DFT results

[DD-r2SCAN + one-dimensional multiphonon theory with HSE06 coupling] 4H-silicon carbide, substitutional Be on the C site, quasi-cubic C site, spin moment 2 μB in charge state 0 and 1 μB in charge state -1 (remark: the same atoms are lower as another defect; the spin is unsure; from an extrapolated curve; other routes probably dominate; such values missed their lab check badly, and real capture can be far faster): direct multiphonon capture cross-section at 300 K (electron capture at charge 0) = 8.3e-22 cm², direct multiphonon capture cross-section at 300 K (hole capture at charge -1) = 2.3e-20 cm²
[DD-r2SCAN + one-dimensional multiphonon theory with HSE06 coupling] monoclinic HfO2 (P21/c), interstitial H next to interstitial N, net spin 1 μB at charge -1 and 0 μB at charge -2, in a metastable form at charge -2 (remark: one charge is never the lowest (negative U); the same atoms are lower as another defect; other routes probably dominate; depends on where the coupling is taken; such values missed their lab check badly, and real capture can be far faster): direct multiphonon capture cross-section at 300 K (electron capture at charge -1) = 8.4e-22 cm²
[HISS + one-dimensional multiphonon theory with HSE06 coupling] gallium nitride (GaN), N interstitial, spin-polarized, total moment 2 μB at charge state +1 and 1 μB at charge state 0 (remark: other routes probably dominate; such values missed their lab check badly, and real capture can be far faster): direct multiphonon capture cross-section at 300 K (electron capture at charge +1) = 1.7e-17 cm²
[r2SCAN + one-dimensional multiphonon theory with HSE06 coupling] beta-Ga2O3 (C2/m), Mn on Ga's site, on the Ga site with 6 O neighbours at a mean 2.00 Å, net spin 4 μB at charge 0 and 5 μB at charge -1 (remark: the host also self-traps holes; from an extrapolated curve; other routes probably dominate; such values missed their lab check badly, and real capture can be far faster): direct multiphonon capture cross-section at 300 K (hole capture at charge -1) = 1e-19 cm²